| crystal | space group | functional | mean Bader charge on titanium atoms [e] | mean Bader charge on palladium atoms [e] | mean Bader charge on antimony atoms [e] |
|---|---|---|---|---|---|
| monoclinic TiPd8Sb2 | C2/m | r²SCAN | 1.60 | -0.34 | 0.56 |